First-principles data

ordered AgTe₀.₂₅S₁.₇₅ (P1) | DFT-PBEsol | Debye temperature derived from elastic moduli: 184.9 K
RuNi₂AgAl₄ (P4/mmm) | TM | heat of formation: -0.46 eV atom⁻¹
LaZr2Ir2 (I4/mmm) | DFT-r2SCAN | bulk resistivity at room temperature: 36.7 μΩ·cm
Ir₂Au (Fd3̄m), keeping the Ni₂Au lattice | r2SCAN+rVV10 | average DOS within approximately ±0.2 eV of the Fermi level: 1.178 states/eV per atom